CaFe2SiP, (100) film, about 8 Å thick, with Sr for the outermost Ca; DFT-PBEsol; total magnetic moment per atom 0.31 Bohr magnetons per atom
CsAuSe2S in C2/c, (001) surface, 10.6 Å film; DFT-HSE06; calculated energy gap 2.55 eV